Calculated properties

Crystal & System & Theory & Remark & Result \\
\hline
aqueous cleavage of the Si-O bond of Si-OH at a bridgehead of the cage Si(OSiH2O)3SiH (a cluster model of SiO2) by OH⁻ & 3 further explicit waters, etchant at 1 mol/L, associative path & r2SCAN-D4/SMD//B3LYP-D4 & this method missed its lab check; the change with temperature is unreliable & log10(k$_{Eyring}$/s⁻¹) per bond at 80 °C with 1 mol/L etchant 3.0 \\
the aqueous cleavage of the Si-C bond of SiF3-CH3 (a cluster model of a low-k organosilicate) by water & 1 further explicit water, in pure water, associative path & DLPNO-CCSD(T)/CBS//B3LYP-D4 plus ωB97M-V/SMD solvation & this method missed its lab check; the change with temperature is unreliable & log10 of the Eyring rate constant per bond (s⁻¹) in pure water at 80 °C -14.8; log10 of the Eyring rate constant per bond (s⁻¹) in pure water at 160 °C -11.2 \\
the aqueous cleavage of the Si-C bond of SiF3-CH2SiH3 (a cluster model of SiC or SiCO) by two HF & 3 further explicit waters, etchant at 1 mol/L, its parts already together, associative path & DLPNO-CCSD(T)/CBS//B3LYP-D4 plus ωB97M-V/SMD solvation & this method missed its lab check; the change with temperature is unreliable & lg(k/s⁻¹) per bond from Eyring theory at 80 °C and c(preassociated etchant) = 1 mol/L -11.4 \\
the aqueous cleavage of the Al-O bond of [Al(OH)3-OSi(OH)3]⁻ (a cluster model of a silicate of Al) by H2O2 (keeping its O-O bond) & 3 further explicit waters, etchant at 1 mol/L, a path on which the metal first binds the new group & ωB97M-V/SMD//B3LYP-D4 & this method missed its lab check; the change with temperature is unreliable; the metal has fewer neighbors than in many solids, so may react far more easily than its film; the metal may hold too few waters; ωB97M-V's barriers on metals are below measured ones; forms with a further bridge, which can be much lower, were left out & log10(k$_{Eyring}$/s⁻¹) per bond at 80 °C with 1 mol/L etchant 0.2 \\
HF$_{2}$⁻-induced Ge–Ge cleavage of Ge(OH)F$_{2}$-GeH$_{3}$ in water (cluster model for Ge) & 3 further explicit waters, etchant at 1 mol/L, associative path & ωB97M-V/C-PCM//B3LYP-D4 & this method missed its lab check; the change with temperature is unreliable; B3LYP-D4 and ωB97M-V disagree, so the saddle may be misplaced; ωB97M-V's barriers for Ge and SiGe are far above those from measured etch rates & log10(k$_{Eyring}$/s⁻¹) per bond at 80 °C with 1 mol/L etchant -8.0 \\
Si-N bond scission by aqueous HF in SiF$_{3}$-NHSiH$_{3}$ (a model cluster for Si3N4) & no further explicit waters, etchant at 1 mol/L, associative path & DLPNO-CCSD(T)/CBS//B3LYP-D4 plus ωB97M-V/SMD solvation & this method missed its lab check; the change with temperature is unreliable; ωB97M-V's Si-N barriers are far below those from measured etch rates & log10(k$_{Eyring}$/s⁻¹) per bond at 80 °C with 1 mol/L etchant -1.7 \\
the aqueous cleavage of the Si-O bond of SiH(CH3)2-OSiH3 (a cluster model of a silylated oxide or low-k film) by water & 3 further explicit waters, in pure water, direct path with no adduct & LC-ωPBE-D3(BJ)/SMD//B3LYP-D4 & this method missed its lab check; the change with temperature is unreliable & log10 of the Eyring rate constant per bond (s⁻¹) in pure water at 80 °C -6.2; log10 of the Eyring rate constant per bond (s⁻¹) in pure water at 160 °C -4.3 \\
NH$_{3}$-assisted hydrolysis of the Ta–O bond in the Ta$_{2}$O$_{5}$ cluster model TaO(OH)$_{2}$-OTaO(OH)$_{2}$ in aqueous solution & 3 further explicit waters, etchant at 1 mol/L, hydrolysis & ωB97M-V/C-PCM//B3LYP-D4 & this method missed its lab check; the change with temperature is unreliable; rough, as its top isn't a saddle; the metal has fewer neighbors than in many solids, so may react far more easily than its film; the metal may hold too few waters; ωB97M-V's barriers on metals are below measured ones; forms with a further bridge, which can be much lower, were left out & log10(k$_{Eyring}$/s⁻¹) per bond at 80 °C with 1 mol/L etchant 0.2 \\
wet OH⁻ etch of the Si-O bond of Si(OH)$_{3}$-OAl(OH)$_{3}$⁻ (Al-silicate cluster) & 3 further explicit waters, etchant at 1 mol/L, associative path & ωB97M-V/SMD//B3LYP-D4 & this method missed its lab check; the change with temperature is unreliable; continuum solvation is poor at so high a charge; the metal has fewer neighbors than in many solids, so may react far more easily than its film; the metal may hold too few waters; forms with a further bridge, which can be much lower, were left out & log10(k$_{Eyring}$/s⁻¹) per bond at 80 °C with 1 mol/L etchant 0.6 \\
Si–H bond cleavage in the silicon cluster model Si(SiH$_{3}$)$_{3}$-H by OH⁻ in aqueous solution & 1 further explicit water, etchant at 1 mol/L, associative path & ωB97M-V/C-PCM//B3LYP-D4 & this method missed its lab check; the change with temperature is unreliable; with so few waters the barrier may be far off & log10(k$_{Eyring}$/s⁻¹) per bond at 80 °C with 1 mol/L etchant 6.0 \\
rupture of the Ge–H bond in GeH$_{3}$-H by hydrolysis in aqueous medium with NH$_{3}$ as promoter & 3 further explicit waters, etchant at 1 mol/L, direct path with no adduct & PBE0-D3(BJ)/SMD//B3LYP-D4 & this method missed its lab check; the change with temperature is unreliable; ωB97M-V's barriers for Ge and SiGe are far above those from measured etch rates & log10(k$_{Eyring}$/s⁻¹) per bond at 80 °C with 1 mol/L etchant -8.6 \\
the aqueous cleavage of the Si-N bond of Si(OPO(OH)2)(OH)2-NHSiH3 (a cluster model of nitride in phosphoric acid) by H3PO4 with H3O⁺ & 3 further explicit waters, etchant at 1 mol/L, its parts already together, associative path & PBE0-D3(BJ)/SMD//B3LYP-D4 & this method missed its lab check; the change with temperature is unreliable; ωB97M-V's Si-N barriers are far below those from measured etch rates & lg(k/s⁻¹) per bond from Eyring theory at 80 °C and c(preassociated etchant) = 1 mol/L 8.7; lg(k/s⁻¹) per bond from Eyring theory at 160 °C and c(preassociated etchant) = 1 mol/L 8.5 \\
wet-etch step in which HF and H$_{3}$O⁺ in water jointly break the In-N bond of the InN cluster model InF$_{2}$(H$_{2}$O)-NHIn(OH)$_{2}$(H$_{2}$O) & 3 further explicit waters, etchant at 1 mol/L, its parts already together, a path on which the metal first binds the new group & LC-ωPBE-D3(BJ)/SMD//B3LYP-D4 & this method missed its lab check; the change with temperature is unreliable; the metal has fewer neighbors than in many solids, so may react far more easily than its film; the metal may hold too few waters; ωB97M-V's barriers on metals are below measured ones; forms with a further bridge, which can be much lower, were left out & lg(k/s⁻¹) per bond from Eyring theory at 80 °C and c(preassociated etchant) = 1 mol/L 0.2 \\
Ti-N bond cleavage of Ti(OH)$_{3}$-NH$_{2}$ by aqueous HO$_{2}$⁻ with retention of its O-O bond, as a cluster model of the oxidised surface of a nitride of Ti & 3 further explicit waters, etchant at 1 mol/L, a path on which the metal first binds the new group & PBE0-D3(BJ)/SMD//B3LYP-D4 & this method missed its lab check; the change with temperature is unreliable; the metal has fewer neighbors than in many solids, so may react far more easily than its film; the metal may hold too few waters; ωB97M-V's barriers on metals are below measured ones & log10(k$_{Eyring}$/s⁻¹) per bond at 80 °C with 1 mol/L etchant 8.9 \\
oxidative attack of H$_{2}$O$_{2}$ on the Si–Si bond of SiH$_{2}$(SiH$_{3}$)–SiH$_{3}$ (a cluster representing silicon) in water & 6 further explicit waters, etchant at 1 mol/L, multistep oxidation & PBE0-D3(BJ)/SMD//B3LYP-D4 & this method missed its lab check; the change with temperature is unreliable & log10(k$_{Eyring}$/s⁻¹) per bond at 80 °C with 1 mol/L etchant -4.6 \\
aqueous cleavage of the Si-N bond of Si(SiH3)3-NHSiH3 (a cluster model of silicon-rich nitride) by F⁻ & 3 further explicit waters, etchant at 1 mol/L, associative path & PBE0-D3(BJ)/SMD//B3LYP-D4 & this method missed its lab check; the change with temperature is unreliable; the vibrations don't confirm a saddle; ωB97M-V's Si-N barriers are far below those from measured etch rates & log10(k$_{Eyring}$/s⁻¹) per bond at 80 °C with 1 mol/L etchant -0.8 \\
splitting of the silicon model compound Si(SiH$_{3}$)(OH)$_{2}$-SiH$_{3}$ at the Si-Si bond by HF in water & 1 further explicit water, etchant at 1 mol/L, associative path & ωB97M-V/C-PCM//B3LYP-D4 & this method missed its lab check; the change with temperature is unreliable & log10(k$_{Eyring}$/s⁻¹) per bond at 80 °C with 1 mol/L etchant -3.5 \\
aqueous oxidation of the Si-Si bond of SiH2(NH2)-SiH3 (a cluster model of silicon-rich nitride) by HO2⁻ & 3 further explicit waters, etchant at 1 mol/L, multistep oxidation & DLPNO-CCSD(T)/CBS//B3LYP-D4 plus ωB97M-V/SMD solvation & this method missed its lab check; the change with temperature is unreliable; probably overstates the barrier, as another protonated group would leave first & log10(k$_{Eyring}$/s⁻¹) per bond at 80 °C with 1 mol/L etchant 5.0 \\
Si–N bond-breaking reaction between HF$_{2}$⁻ and a cluster mimicking silicon nitride (Si(NH$_{2}$)$_{2}$(OH)-NHSiH$_{3}$) under aqueous conditions & 4 further explicit waters, etchant at 1 mol/L, associative path & LC-ωPBE-D3(BJ)/SMD//B3LYP-D4 & this method missed its lab check; the change with temperature is unreliable; probably overstates the barrier, as another protonated group would leave first; ωB97M-V's Si-N barriers are far below those from measured etch rates & log10(k$_{Eyring}$/s⁻¹) per bond at 80 °C with 1 mol/L etchant 2.8 \\
aqueous cleavage of the B-O bond of [BF3-OSiH3]⁻ (a cluster model of borosilicate glass) by water (helped by H3PO4) & 3 further explicit waters, etchant at 1 mol/L, direct path with no adduct & LC-ωPBE-D3(BJ)/SMD//B3LYP-D4 & this method missed its lab check; the change with temperature is unreliable & log10(k$_{Eyring}$/s⁻¹) per bond at 80 °C with 1 mol/L etchant -8.8; log10(k$_{Eyring}$/s⁻¹) per bond at 160 °C with 1 mol/L etchant -6.3 \\
the aqueous oxidation of the Si-P bond of Si(OH)3-PH2 (a cluster model of phosphorus-doped silicon) by HO2⁻ & 3 further explicit waters, etchant at 1 mol/L, multistep oxidation & r2SCAN-D4/SMD//B3LYP-D4 & this method missed its lab check; the change with temperature is unreliable & log10(k$_{Eyring}$/s⁻¹) per bond at 80 °C with 1 mol/L etchant 6.4 \\
aqueous oxidation of the Si-Si bond of SiH(OSiH3)2-SiH3 (a cluster model of silicon's native oxide) by peracetic acid with HF & 3 further explicit waters, etchant at 1 mol/L, its parts already together, multistep oxidation & PBE0-D3(BJ)/SMD//B3LYP-D4 & this method missed its lab check; the change with temperature is unreliable & lg(k/s⁻¹) per bond from Eyring theory at 80 °C and c(preassociated etchant) = 1 mol/L -1.4 \\
aqueous cleavage of the Si-P bond of SiF3-PH2 (a cluster model of phosphorus-doped silicon) by HF & 3 further explicit waters, etchant at 1 mol/L, associative path & r2SCAN-D4/SMD//B3LYP-D4 & this method missed its lab check; the change with temperature is unreliable & log10(k$_{Eyring}$/s⁻¹) per bond at 80 °C with 1 mol/L etchant 6.7 \\
the aqueous cleavage of the Zr-N bond of ZrF3-NHZr(OH)3 (a cluster model of the oxidised surface of a nitride of Zr) by F⁻ & 3 further explicit waters, etchant at 1 mol/L, a path on which the metal first binds the new group & LC-ωPBE-D3(BJ)/SMD//B3LYP-D4 & this method missed its lab check; the change with temperature is unreliable; the metal has fewer neighbors than in many solids, so may react far more easily than its film; the metal may hold too few waters; ωB97M-V's barriers on metals are below measured ones; forms with a further bridge, which can be much lower, were left out & log10(k$_{Eyring}$/s⁻¹) per bond at 80 °C with 1 mol/L etchant 0.7 \\
oxidation of the Ge–Si bond in the SiGe cluster model Ge(SiH$_{3}$)$_{2}$(OH)-SiH$_{3}$ by H$_{2}$SO$_{5}$ in aqueous solution & 3 further explicit waters, etchant at 1 mol/L, its parts already together, one-step oxidation & r2SCAN-D4/SMD//B3LYP-D4 & this method missed its lab check; the change with temperature is unreliable; ωB97M-V's barriers for Ge and SiGe are far above those from measured etch rates & lg(k/s⁻¹) per bond from Eyring theory at 80 °C and c(preassociated etchant) = 1 mol/L 4.1; lg(k/s⁻¹) per bond from Eyring theory at 130 °C and c(preassociated etchant) = 1 mol/L 4.0 \\
Si-H bond cleavage in SiH(GeH$_{3}$)F-H (SiGe cluster model) by aqueous OH⁻ & 3 further explicit waters, etchant at 1 mol/L, associative path & ωB97M-V/C-PCM//B3LYP-D4 & this method missed its lab check; the change with temperature is unreliable; rough, as its top isn't a saddle & log10(k$_{Eyring}$/s⁻¹) per bond at 80 °C with 1 mol/L etchant 5.1 \\
HCl-induced splitting of TiF$_{3}$-OTi(OH)$_{3}$ (TiO$_{2}$ model cluster) at its Ti–O bond under aqueous conditions & 3 further explicit waters, etchant at 1 mol/L, its parts already together, a path on which the metal first binds the new group & ωB97M-V/C-PCM//B3LYP-D4 & this method missed its lab check; the change with temperature is unreliable; the metal has fewer neighbors than in many solids, so may react far more easily than its film; the metal may hold too few waters; ωB97M-V's barriers on metals are below measured ones; forms with a further bridge, which can be much lower, were left out & lg(k/s⁻¹) per bond from Eyring theory at 80 °C and c(preassociated etchant) = 1 mol/L 3.1 \\
oxidation of the Si-H bond of Si(OSiH$_{3}$)$_{2}$(SiH$_{3}$)-H by H$_{2}$O$_{2}$ in aqueous NH$_{3}$-containing solution, Si(OSiH$_{3}$)$_{2}$(SiH$_{3}$)-H modelling native SiOx on Si & 3 further explicit waters, etchant at 1 mol/L, its parts already together, multistep oxidation & LC-ωPBE-D3(BJ)/SMD//B3LYP-D4 & this method missed its lab check; the change with temperature is unreliable & lg(k/s⁻¹) per bond from Eyring theory at 80 °C and c(preassociated etchant) = 1 mol/L -4.0 \\
Si-N bond scission by aqueous HF in SiF$_{3}$-N(SiH$_{3}$)$_{2}$ (a model cluster for Si3N4) & 4 further explicit waters, etchant at 1 mol/L, associative path & r2SCAN-D4/SMD//B3LYP-D4 & this method missed its lab check; the change with temperature is unreliable; rough, as its top isn't a saddle; ωB97M-V's Si-N barriers are far below those from measured etch rates & log10(k$_{Eyring}$/s⁻¹) per bond at 80 °C with 1 mol/L etchant 6.6 \\
cleavage of the Si–Ge bond by aqueous HF$_{2}$⁻ in the Si(OH)$_{3}$-Ge(SiH$_{3}$)$_{3}$ cluster model of SiGe & 3 further explicit waters, etchant at 1 mol/L, associative path & ωB97M-V/C-PCM//B3LYP-D4 & this method missed its lab check; the change with temperature is unreliable; ωB97M-V's barriers for Ge and SiGe are far above those from measured etch rates & log10(k$_{Eyring}$/s⁻¹) per bond at 80 °C with 1 mol/L etchant 3.5 \\
hydrolysis of the Ti–O bond in the TiO$_{2}$ cluster model Ti(OH)$_{3}$-OTi(OH)$_{3}$ by H2O in aqueous solution & 1 further explicit water, in pure water, hydrolysis & r2SCAN-D4/SMD//B3LYP-D4 & this method missed its lab check; the change with temperature is unreliable; the metal has fewer neighbors than in many solids, so may react far more easily than its film; the metal may hold too few waters; ωB97M-V's barriers on metals are below measured ones; forms with a further bridge, which can be much lower, were left out & log10 of the Eyring rate constant per bond (s⁻¹) in pure water at 80 °C 5.7; log10 of the Eyring rate constant per bond (s⁻¹) in pure water at 160 °C 5.5 \\
aqueous Si-O scission with F⁻ as the etching species (SiF$_{3}$-OSiH$_{3}$ cluster for SiO$_{2}$) & 4 further explicit waters, etchant at 1 mol/L, associative path & LC-ωPBE-D3(BJ)/SMD//B3LYP-D4 & this method missed its lab check; the change with temperature is unreliable & log10(k$_{Eyring}$/s⁻¹) per bond at 80 °C with 1 mol/L etchant 7.3 \\